First-principles data

crystal	system	functional	remark	result
a-InGaZnO (In:Ga:Zn = 5:1:6)	O atom (bonded to 1 In, 1 Ga and 2 Zn; 3.44 Å from the defect) at an O vacancy holding two H (charge +2; as one H on metal and a hydroxyl; the missing O was bonded to 3 In; nearest metals In at 2.0 Å, In at 2.3 Å, In at 2.6 Å, In at 2.9 Å and In at 3.3 Å)	LAK on r2SCAN geometries	such values missed their lab check; a learned potential made the glass	¹⁷O NMR quadrupolar coupling parameter C_Q 2.26 MHz
amorphous InGaZnO4 cooled from the melt at 3 K/ps	O atom (bonded to 1 In and 2 Ga at 1.86 to 2.14 Å), defect-free, quenched sample 2	r2SCAN with semicore states	such values missed their lab check; a learned potential made the glass	¹⁷O NMR quadrupolar coupling parameter C_Q 5.61 MHz
a-InGaZnO (In:Ga:Zn = 2:1:2)	O atom (bonded to 2 In, 1 Ga and 1 Zn; 2.91 Å from the defect) at interstitial H (charge -1; as a hydroxyl; nearest metals Ga at 2.3 Å, In at 2.4 Å, In at 2.6 Å, Zn at 2.7 Å and In at 2.9 Å)	HSE06 on r2SCAN geometries	such values missed their lab check; a learned potential made the glass; metals trap two of the electrons, and in HSE06 such forms are almost never as stable as charge +1	¹⁷O NMR quadrupolar coupling parameter C_Q 1.30 MHz
a-InGaZnO (In:Ga:Zn = 4:2:3)	O atom (bonded to 1 In, 1 Ga and 1 Zn; 3.92 Å from the defect) at interstitial H (charge -1; as a hydroxyl; nearest metals Zn at 2.3 Å, Zn at 2.3 Å, Zn at 2.5 Å, In at 2.7 Å and In at 3.1 Å)	r2SCAN	such values missed their lab check; a learned potential made the glass; it may ionize in a larger cell; metals trap two of the electrons, and in HSE06 such forms are almost never as stable as charge +1	¹⁷O NMR quadrupolar coupling parameter C_Q 4.28 MHz; asymmetry ηQ of the quadrupole coupling tensor 0.32
amorphous In-Ga-O with In:Ga = 1:2	O atom (bonded to 2 In and 1 Ga; 2.88 Å from the defect) at an O vacancy (charge +2; the missing O was bonded to 2 In and 2 Ga; nearest metals In at 2.1 Å, Ga at 2.4 Å, Ga at 2.5 Å, In at 2.5 Å and Ga at 3.6 Å)	r2SCAN	such values missed their lab check; a learned potential made the glass	¹⁷O NMR quadrupolar coupling parameter C_Q 5.30 MHz; asymmetry ηQ of the quadrupole coupling tensor 0.37
a-InGaZnO (In:Ga:Zn = 1:3:2)	O atom (bonded to 1 In, 1 Ga and 1 Zn; 3.56 Å from the defect) at interstitial H (charge +1; as a hydroxyl; nearest metals Zn at 2.5 Å, In at 2.7 Å, Zn at 2.8 Å, Ga at 3.0 Å and Zn at 3.0 Å)	r2SCAN	such values missed their lab check; a learned potential made the glass	¹⁷O NMR quadrupolar coupling parameter C_Q 3.46 MHz; asymmetry ηQ of the quadrupole coupling tensor 0.42
a-InGaZnO (In:Ga:Zn = 2:1:3)	O atom (bonded to 3 In; to 4 In without the defect; 3.79 Å from the defect) at interstitial H (charge -1; as a hydroxyl; nearest metals Ga at 2.4 Å, Zn at 2.5 Å, Zn at 2.5 Å, In at 2.5 Å and Zn at 2.6 Å)	r2SCAN	such values missed their lab check; a learned potential made the glass; it may ionize in a larger cell; metals trap two of the electrons, and in HSE06 such forms are almost never as stable as charge +1; includes a lasting rearrangement of the glass	¹⁷O NMR quadrupolar coupling parameter C_Q 3.63 MHz; asymmetry ηQ of the quadrupole coupling tensor 0.01
a-InGaZnO (In:Ga:Zn = 1:3:6)	O atom (bonded to 1 Ga and 3 Zn at 1.92 to 2.09 Å), defect-free, quenched sample 2	r2SCAN	such values missed their lab check; a learned potential made the glass	¹⁷O NMR quadrupolar coupling parameter C_Q -1.72 MHz; asymmetry ηQ of the quadrupole coupling tensor 0.24
a-InGaZnO (In:Ga:Zn = 1:1:2)	O atom (bonded to 2 In and 2 Zn at 1.88 to 2.17 Å), defect-free, quenched sample 3	r2SCAN with semicore states	such values missed their lab check; a learned potential made the glass	¹⁷O NMR quadrupolar coupling parameter C_Q -2.16 MHz
a-InGaZnO (In:Ga:Zn = 3:1:2)	O atom (bonded to 3 In at 2.05 to 2.13 Å), defect-free, quenched sample 7	r2SCAN	such values missed their lab check; a learned potential made the glass	¹⁷O NMR quadrupolar coupling parameter C_Q 3.66 MHz; asymmetry ηQ of the quadrupole coupling tensor 0.40
amorphous In-Ga-Zn oxide (In:Ga:Zn = 2:1:1)	O atom (of a hydroxyl; neighbours Ga at 1.95 Å (which has 5 O), Ga at 1.99 Å (6 O), Zn at 2.38 Å (5 O); H at 0.973 Å; 0.97 Å from the defect) at an O vacancy holding two H (charge +2; as one H on metal and a hydroxyl; the missing O was bonded to 4 In; nearest metals In at 2.0 Å, In at 2.3 Å, In at 2.4 Å, In at 2.7 Å and In at 3.6 Å)	LAK on r2SCAN geometries	such values missed their lab check; a learned potential made the glass	¹⁷O NMR quadrupolar coupling parameter C_Q -6.35 MHz; asymmetry ηQ of the quadrupole coupling tensor 0.47
amorphous Ga-Zn-O with Ga:Zn = 1:1	O atom (bonded to 1 Ga and 2 Zn; 3.99 Å from the defect) at interstitial H (charge -1; as a hydroxyl; nearest metals Ga at 2.5 Å, Ga at 2.5 Å, Zn at 2.5 Å, Zn at 2.6 Å and Zn at 2.8 Å)	r2SCAN	such values missed their lab check; a learned potential made the glass; metals trap two of the electrons, and in HSE06 such forms are almost never as stable as charge +1	¹⁷O NMR quadrupolar coupling parameter C_Q 4.83 MHz; asymmetry ηQ of the quadrupole coupling tensor 0.88
amorphous In-Zn-O with In:Zn = 1:1	O atom (bonded to 2 In and 1 Zn; to 2 In and 2 Zn without the defect; 3.86 Å from the defect) at interstitial H (charge -1; as a hydroxyl; nearest metals Zn at 2.5 Å, Zn at 2.6 Å, Zn at 2.7 Å, In at 2.8 Å and Zn at 3.0 Å)	r2SCAN	such values missed their lab check; a learned potential made the glass; it may ionize in a larger cell; metals trap two of the electrons, and in HSE06 such forms are almost never as stable as charge +1; includes a lasting rearrangement of the glass	¹⁷O NMR quadrupolar coupling parameter C_Q 3.85 MHz; asymmetry ηQ of the quadrupole coupling tensor 0.81
a-InGaZnO (In:Ga:Zn = 1:1:4)	O atom (bonded to 3 In and 1 Zn; 3.11 Å from the defect) at an O vacancy holding one H (charge -1; as H on metal; the missing O was bonded to 4 Zn; nearest metals Zn at 1.5 Å, Zn at 1.7 Å, In at 2.1 Å, Zn at 2.7 Å and Zn at 3.3 Å)	HSE06 on r2SCAN geometries	such values missed their lab check; a learned potential made the glass; it may ionize in a larger cell; metals trap two of the electrons, and in HSE06 such forms are almost never as stable as charge +1	¹⁷O NMR quadrupolar coupling parameter C_Q -2.22 MHz
In2O3 (amorphous)	O atom (bonded to 4 In at 2.11 to 2.18 Å), defect-free, quenched sample 1	HSE06 on r2SCAN geometries	such values missed their lab check; a learned potential made the glass	¹⁷O NMR quadrupolar coupling parameter C_Q 3.35 MHz
a-InGaZnO (In:Ga:Zn = 10:1:1)	O atom (bonded to 2 In and 1 Zn at 1.93 to 2.08 Å), defect-free, quenched sample 1	HSE06 on r2SCAN geometries	such values missed their lab check; a learned potential made the glass	¹⁷O NMR quadrupolar coupling parameter C_Q 5.13 MHz
a-InGaZnO (In:Ga:Zn = 5:1:3)	O atom (bonded to 3 In; 3.41 Å from the defect) at an O vacancy (charge 0; the missing O was bonded to 4 In; nearest metals In at 1.8 Å, In at 2.2 Å, In at 2.3 Å, In at 2.5 Å and In at 3.7 Å)	r2SCAN	such values missed their lab check; a learned potential made the glass	¹⁷O NMR quadrupolar coupling parameter C_Q 6.11 MHz; asymmetry ηQ of the quadrupole coupling tensor 0.40
amorphous Ga-Zn-O with Ga:Zn = 5:1	O atom (bonded to 3 Ga and 1 Zn at 1.95 to 2.25 Å), defect-free, quenched sample 1	r2SCAN with semicore states	such values missed their lab check; a learned potential made the glass; the sign means little, as η is near 1	¹⁷O NMR quadrupolar coupling parameter C_Q -2.72 MHz
a-InGaZnO (In:Ga:Zn = 1:2:1)	O atom (bonded to 1 In, 1 Ga and 1 Zn at 1.84 to 2.07 Å), defect-free, quenched sample 2	r2SCAN	such values missed their lab check; a learned potential made the glass	¹⁷O NMR quadrupolar coupling parameter C_Q 4.78 MHz; asymmetry ηQ of the quadrupole coupling tensor 0.27
amorphous In-Zn-O with In:Zn = 1:3	O atom (bonded to 2 In and 2 Zn; 3.03 Å from the defect) at an O vacancy holding two H (charge +2; as one H on metal and a hydroxyl; the missing O was bonded to 1 In and 3 Zn; nearest metals Zn at 1.9 Å, Zn at 1.9 Å, In at 2.4 Å, Zn at 2.5 Å and Zn at 3.0 Å)	HSE06 on r2SCAN geometries	such values missed their lab check; a learned potential made the glass	¹⁷O NMR quadrupolar coupling parameter C_Q -1.84 MHz
amorphous In-Ga-O with In:Ga = 1:1	O atom (bonded to 3 In and 1 Ga at 1.88 to 2.33 Å), defect-free, quenched sample 1	r2SCAN	such values missed their lab check; a learned potential made the glass	¹⁷O NMR quadrupolar coupling parameter C_Q -2.33 MHz; asymmetry ηQ of the quadrupole coupling tensor 0.85
amorphous In-Ga-Zn oxide (In:Ga:Zn = 2:2:1)	O atom (bonded to 1 Ga and 2 Zn at 1.85 to 2.01 Å), defect-free, quenched sample 2	HSE06 on r2SCAN geometries	such values missed their lab check; a learned potential made the glass; the sign means little, as η is near 1	¹⁷O NMR quadrupolar coupling parameter C_Q -4.65 MHz
amorphous In-Ga-Zn oxide (In:Ga:Zn = 1:4:1)	O atom (bonded to 1 In, 1 Ga and 1 Zn; 2.39 Å from the defect) at an O vacancy (charge +2; the missing O was bonded to 2 In and 1 Ga; nearest metals Ga at 2.2 Å, In at 2.5 Å, In at 2.6 Å, Ga at 3.1 Å and In at 3.4 Å)	HSE06 on r2SCAN geometries	such values missed their lab check; a learned potential made the glass	¹⁷O NMR quadrupolar coupling parameter C_Q 5.39 MHz
a-InGaZnO (In:Ga:Zn = 3:1:1)	O atom (bonded to 3 In and 1 Zn; 3.62 Å from the defect) at an O vacancy (charge 0; the missing O was bonded to 2 In and 2 Zn; nearest metals In at 1.8 Å, Zn at 2.0 Å, Zn at 2.1 Å, In at 2.4 Å and Zn at 3.2 Å)	HSE06 on r2SCAN geometries	such values missed their lab check; a learned potential made the glass	¹⁷O NMR quadrupolar coupling parameter C_Q 1.91 MHz